{"formula": "monoclinic AsCuKNa", "sg": "P21/m", "case": "Cd incorporated on the Cu sublattice (Cd_{Cu}), 1 of 8 replaced", "xc": "r2SCAN", "lattice constant a [Å]": 5.733, "lattice constant b [Å]": 5.437, "lattice constant c [Å]": 6.533, "mean distance from the doped site to its 2 nearest neighbours [Å]": 2.534, "change in volume per atom [%]": 2.172}
{"formula": "tetragonal ordered Mg0.4Zn0.6Se", "sg": "I-4m2", "case": "(100) slab, t_film = 4.1 Å", "xc": "PBEsol", "surface energy [J/m²]": 0.4}